DFT results

Cd₄Te₃S [Pmm2] | r2SCAN+rVV10 and r2SCAN | effective e_33 along the optimum direction 0.16 C/m² | longitudinal piezoelectric d constant maximised over direction 3.9 pC/N | largest shear piezoelectric strain coefficient 7.1 pC/N | absolute hydrostatic piezoelectric constant d_h 0.2 pC/N | maximum longitudinal g coefficient 42.0 mV m/N | largest electromechanical coupling k_t² 0.4 %
Sr2MnSi2O7 [P-421m] | r2SCAN+U and HSE06 | effective e_33 along the optimum direction 0.08 C/m² | longitudinal piezoelectric d constant maximised over direction 0.9 pC/N | largest shear piezoelectric strain coefficient 3.1 pC/N | absolute hydrostatic piezoelectric constant d_h 0.0 pC/N | maximum longitudinal g coefficient 11.3 mV m/N | largest electromechanical coupling k_t² 0.1 %
Sr2ZnAs2 [Cmc21] | r2SCAN+rVV10 and r2SCAN | effective e_33 along the optimum direction 0.92 C/m² | longitudinal piezoelectric d constant maximised over direction 29.6 pC/N | largest shear piezoelectric strain coefficient 46.6 pC/N | absolute hydrostatic piezoelectric constant d_h 3.3 pC/N | maximum longitudinal g coefficient 146 mV m/N | largest electromechanical coupling k_t² 8.0 %
Zn₄B₆O₁₂Se [I4̄3m] | r²SCAN | effective e_33 along the optimum direction 0.05 C/m² | longitudinal piezoelectric d constant maximised over direction 0.3 pC/N | largest shear piezoelectric strain coefficient 0.4 pC/N | absolute hydrostatic piezoelectric constant d_h 0.0 pC/N | maximum longitudinal g coefficient 3.8 mV m/N | largest electromechanical coupling k_t² 0.0 %
MoLiRbO₄ [Cc] | r²SCAN | effective e_33 along the optimum direction 0.34 C/m² | longitudinal piezoelectric d constant maximised over direction 11.6 pC/N | largest shear piezoelectric strain coefficient 21.7 pC/N | absolute hydrostatic piezoelectric constant d_h 3.3 pC/N | maximum longitudinal g coefficient 224 mV m/N | largest electromechanical coupling k_t² 6.1 %
In₄As₃P [Pmm2] | r2SCAN+rVV10 and r2SCAN | effective e_33 along the optimum direction 0.06 C/m² | longitudinal piezoelectric d constant maximised over direction 0.8 pC/N | largest shear piezoelectric strain coefficient 1.4 pC/N | absolute hydrostatic piezoelectric constant d_h 0.0 pC/N | maximum longitudinal g coefficient 6.1 mV m/N | largest electromechanical coupling k_t² 0.0 %
Cu₂C₅NH₄SBr [Pc] | r²SCAN | effective e_33 along the optimum direction 0.12 C/m² | longitudinal piezoelectric d constant maximised over direction 3.8 pC/N | largest shear piezoelectric strain coefficient 7.6 pC/N | absolute hydrostatic piezoelectric constant d_h 0.6 pC/N | maximum longitudinal g coefficient 80.2 mV m/N | largest electromechanical coupling k_t² 0.6 %
W₂MgO₆ [Pmn2₁] | r2SCAN+U and HSE06 | effective e_33 along the optimum direction 2.77 C/m² | longitudinal piezoelectric d constant maximised over direction 12.6 pC/N | largest shear piezoelectric strain coefficient 28.8 pC/N | absolute hydrostatic piezoelectric constant d_h 8.6 pC/N | maximum longitudinal g coefficient 39.6 mV m/N | largest electromechanical coupling k_t² 8.6 %
Zn₇CaO₈ [P3m1] | r²SCAN | effective e_33 along the optimum direction 1.35 C/m² | longitudinal piezoelectric d constant maximised over direction 16.2 pC/N | largest shear piezoelectric strain coefficient 22.0 pC/N | absolute hydrostatic piezoelectric constant d_h 1.2 pC/N | maximum longitudinal g coefficient 143 mV m/N | largest electromechanical coupling k_t² 10.8 %
Cu3TaTe3Se [R3m] | r2SCAN+rVV10 and r2SCAN | effective e_33 along the optimum direction 0.18 C/m² | longitudinal piezoelectric d constant maximised over direction 3.2 pC/N | largest shear piezoelectric strain coefficient 4.4 pC/N | absolute hydrostatic piezoelectric constant d_h 1.6 pC/N | maximum longitudinal g coefficient 43.2 mV m/N | largest electromechanical coupling k_t² 0.6 %
InLaTeO₆ [P312] | r²SCAN | effective e_33 along the optimum direction 0.31 C/m² | longitudinal piezoelectric d constant maximised over direction 2.6 pC/N | largest shear piezoelectric strain coefficient 5.2 pC/N | absolute hydrostatic piezoelectric constant d_h 0.0 pC/N | maximum longitudinal g coefficient 21.3 mV m/N | largest electromechanical coupling k_t² 0.3 %
SiP₂Se₆ [R3] | r2SCAN+rVV10 and r2SCAN | effective e_33 along the optimum direction 0.15 C/m² | longitudinal piezoelectric d constant maximised over direction 3.6 pC/N | largest shear piezoelectric strain coefficient 7.3 pC/N | absolute hydrostatic piezoelectric constant d_h 0.2 pC/N | maximum longitudinal g coefficient 33.0 mV m/N | largest electromechanical coupling k_t² 0.2 %
Cd₂HgSeS₂ [Cmc2₁] | r2SCAN+rVV10 and r2SCAN | effective e_33 along the optimum direction 0.43 C/m² | longitudinal piezoelectric d constant maximised over direction 9.6 pC/N | largest shear piezoelectric strain coefficient 20.0 pC/N | absolute hydrostatic piezoelectric constant d_h 0.5 pC/N | maximum longitudinal g coefficient 78.0 mV m/N | largest electromechanical coupling k_t² 1.7 %
Au₃Tb₃Sb₄ [I4̄3d] | r²SCAN | effective e_33 along the optimum direction 1.00 C/m² | longitudinal piezoelectric d constant maximised over direction 11.1 pC/N | largest shear piezoelectric strain coefficient 19.3 pC/N | absolute hydrostatic piezoelectric constant d_h 0.0 pC/N | maximum longitudinal g coefficient 38.9 mV m/N | largest electromechanical coupling k_t² 2.5 %
chalcopyrite AlCuTe₂ | r2SCAN+rVV10 and r2SCAN | effective e_33 along the optimum direction 0.03 C/m² | longitudinal piezoelectric d constant maximised over direction 0.4 pC/N | largest shear piezoelectric strain coefficient 0.8 pC/N | absolute hydrostatic piezoelectric constant d_h 0.0 pC/N | maximum longitudinal g coefficient 4.7 mV m/N | largest electromechanical coupling k_t² 0.0 %
SnCd₂SiAs₄ [I4̄] | r2SCAN+rVV10 and r2SCAN | effective e_33 along the optimum direction 0.09 C/m² | longitudinal piezoelectric d constant maximised over direction 1.1 pC/N | largest shear piezoelectric strain coefficient 3.5 pC/N | absolute hydrostatic piezoelectric constant d_h 0.0 pC/N | maximum longitudinal g coefficient 8.2 mV m/N | largest electromechanical coupling k_t² 0.0 %